1. clean W(110), methoxo(methyl)bis(methylcyclopentadienyl)hafnium adsorbed on a full inhibitor layer of trimethoxy(propyl)silane (bound by Si(nPr)(OMe)3 → SiC5H13O2* + CH2O* + ½ H2; 2.0 per nm²), less one molecule per cell,, 1.48 nm² surface unit cell: r2SCAN+rVV10 (remark: the reference layer relaxed to a lower form) shortest carbon–tungsten distance, from the molecule to the surface 2.16 Å, Hf height of the precursor above the pristine layer's top heavy atom -0.6 Å, net Bader charge of the adsorbed molecule -1.10 e